* monoclinic HfO2 (P21/c), S on O's site next to interstitial H, charge 0, spin 1/2, on the O site with 3 Hf at a mean 2.08 Å, about C1 symmetry, nucleus: O with 3 Hf at 2.08 to 2.12 Å, 4.16 Å from the atom with the most spin: r²SCAN on HSE06 geometries (remark: this charge is never the stable one; in a test radical the isotropic part was over 25% off the all-electron value) isotropic part of the ¹⁷O hyperfine tensor -15.9 MHz, ¹⁷O dipolar hyperfine coupling T (A∥ = a_iso + 2T) -4.63 MHz
* theta-alumina (C2/m, #12), defect pair of a nitrogen-for-oxygen substitution and an aluminum-site vacancy, charge -1, spin 1/2, on the Al site with 4 O at a mean 1.77 Å and the O site with 3 Al at a mean 1.79 Å, about C1 symmetry, nucleus: O with 4 Al at 1.78 to 2.03 Å, 2.89 Å from the atom with the most spin: PBEsol on HSE06 geometries (remark: this charge is never the stable one) isotropic part of the ¹⁷O hyperfine tensor -4.33 MHz, ¹⁷O dipolar hyperfine coupling T (A∥ = a_iso + 2T) -1.86 MHz, ¹⁷O quadrupole coupling constant -1.04 MHz, Voronoi atomic spin population ρ 0.011 electrons
* monoclinic ZrO2 (P21/c), Ga on Zr's site next to a vacancy of O, charge -2, spin 1/2, on the O site with 3 Zr at a mean 2.09 Å, about C1 symmetry, nucleus: O with 3 Zr at 2.04 to 2.18 Å, 3.82 Å from the atom with the most spin: r²SCAN on HSE06 geometries (remark: in a test radical the isotropic part was over 25% off the all-electron value) isotropic part of the ¹⁷O hyperfine tensor -6.37 MHz, ¹⁷O dipolar hyperfine coupling T (A∥ = a_iso + 2T) -0.84 MHz
* zircon-type ZrSiO4, defect pair of a lanthanum-for-zirconium substitution and a lanthanum-for-zirconium substitution, charge +2, spin 2, about C2 symmetry, nucleus: O with 1 Si at 1.60 Å, 1 Zr at 2.15 Å and 1 La at 2.46 Å, 2.4 Å from the atom with the most spin, mean of 2 alike: r²SCAN on HSE06 geometries (remark: the defect's images may have set the spin's place; in a test radical the isotropic part was over 25% off the all-electron value) isotropic part of the ¹⁷O hyperfine tensor -3.21 MHz, ¹⁷O dipolar hyperfine coupling T (A∥ = a_iso + 2T) -5.34 MHz
* InGaZnO4 (IGZO) (P2/m, #10), defect pair of a tin-for-gallium substitution and a zinc-on-gallium antisite, Ga and Zn ordered in rows, charge +1, spin 1/2, about C1 symmetry, nucleus: O with 1 Ga at 1.94 Å and 2 Zn at 2.06 to 2.11 Å, with the most spin: HSE isotropic part of the ¹⁷O hyperfine tensor -53.5 MHz, ¹⁷O dipolar hyperfine coupling T (A∥ = a_iso + 2T) -120 MHz, ¹⁷O quadrupole coupling constant -12.2 MHz, EFG asymmetry (Vxx − Vyy)/Vzz 0.23, Voronoi atomic spin population ρ 0.790 electrons, site-projected net spin of s character (PAW sphere) 0.012 electrons
* beta-Ga2O3 (C2/m), C on O's site next to Zn on Ga's site, charge 0, spin 1/2, on the Ga site with 4 O at a mean 1.84 Å and the O site with 3 Ga at a mean 1.87 Å, about C1 symmetry, nucleus: O with 1 Zn at 1.95 Å and 3 Ga at 1.97 to 2.02 Å, 2.92 Å from the atom with the most spin: DD-PBE0 on HSE06 geometries isotropic part of the ¹⁷O hyperfine tensor -14.0 MHz, ¹⁷O dipolar hyperfine coupling T (A∥ = a_iso + 2T) -5.59 MHz, ¹⁷O quadrupole coupling constant -0.56 MHz, Voronoi atomic spin population ρ 0.032 electrons
* B1 magnesium oxide, tin-for-magnesium substitution, charge +1, spin 1/2, about Oh symmetry, nucleus: O with 5 Mg at 2.07 to 2.16 Å and 1 Sn at 2.18 Å, 2.18 Å from the atom with the most spin, mean of 6 alike: PBEsol on HSE06 geometries (remark: this charge is never the stable one) isotropic part of the ¹⁷O hyperfine tensor -107 MHz, ¹⁷O dipolar hyperfine coupling T (A∥ = a_iso + 2T) -12.8 MHz, ¹⁷O quadrupole coupling constant -1.77 MHz, Voronoi atomic spin population ρ 0.089 electrons
* tetragonal SrTiO3 (I4/mcm), Tc on Ti's site, charge 0, spin 3/2, about C1 symmetry, nucleus: O with 1 Ti at 1.92 Å, 1 Tc at 1.99 Å and 3 Sr at 2.71 to 2.78 Å, 1.99 Å from the atom with the most spin, mean of 2 alike: DD-PBE0 on HSE06 geometries (remark: some of the distortion may be the host's own) isotropic part of the ¹⁷O hyperfine tensor 0.63 MHz, ¹⁷O dipolar hyperfine coupling T (A∥ = a_iso + 2T) 2.05 MHz, ¹⁷O quadrupole coupling constant -2.56 MHz, Voronoi atomic spin population ρ 0.087 electrons
* cubic Y2O3 (Ia-3), vacancy of O next to a vacancy of Y, charge 0, spin 1/2, on the Y site with 6 O at a mean 2.28 Å, about C1 symmetry, nucleus: O with 3 Y at 2.18 to 2.21 Å, 3.18 Å from the atom with the most spin: PBEsol on HSE06 geometries (remark: this charge is never the stable one) isotropic part of the ¹⁷O hyperfine tensor -4.76 MHz, ¹⁷O dipolar hyperfine coupling T (A∥ = a_iso + 2T) -11.0 MHz, ¹⁷O quadrupole coupling constant -1.20 MHz, Voronoi atomic spin population ρ 0.075 electrons
* hafnon (hafnium silicate), defect pair of a fluorine-for-oxygen substitution and an oxygen-site vacancy, charge -2, spin 1/2, about Cs symmetry, nucleus: O with 1 Si at 1.62 Å and 2 Hf at 2.11 to 2.25 Å, 3.91 Å from the atom with the most spin, mean of 2 alike: HSE isotropic part of the ¹⁷O hyperfine tensor -10.5 MHz, ¹⁷O dipolar hyperfine coupling T (A∥ = a_iso + 2T) -1.45 MHz, Voronoi atomic spin population ρ 0.022 electrons, site-projected net spin of s character (PAW sphere) 0.001 electrons, PAW-sphere p spin population of the atom 0.005 electrons
* HfZrO4 (HZO) (Pc, #7), defect pair of a fluorine-for-oxygen substitution and a titanium-for-hafnium substitution, polar orthorhombic phase, Hf and Zr in alternate (001) planes, charge -1, spin 1, on the O site with 2 Hf and 1 Zr at a mean 2.11 Å, about C1 symmetry, nucleus: O with 1 Hf at 2.10 Å, 2 Zr at 2.13 to 2.18 Å and 1 Ti at 2.20 Å, 2.2 Å from the atom with the most spin: HSE isotropic part of the ¹⁷O hyperfine tensor 1.29 MHz, ¹⁷O dipolar hyperfine coupling T (A∥ = a_iso + 2T) -1.12 MHz, Voronoi atomic spin population ρ 0.037 electrons, PAW-sphere p spin population of the atom 0.004 electrons
* A-type lanthanum oxide, defect pair of a hafnium-for-lanthanum substitution and a nitrogen-for-oxygen substitution, charge +1, spin 1/2, on the O site with 6 La at a mean 2.73 Å, about C1 symmetry, nucleus: O with 4 La at 2.36 to 2.48 Å, 4.88 Å from the atom with the most spin: PBEsol on HSE06 geometries (remark: this charge is never the stable one) isotropic part of the ¹⁷O hyperfine tensor -4.25 MHz, ¹⁷O dipolar hyperfine coupling T (A∥ = a_iso + 2T) -3.13 MHz, ¹⁷O quadrupole coupling constant -0.66 MHz, Voronoi atomic spin population ρ 0.020 electrons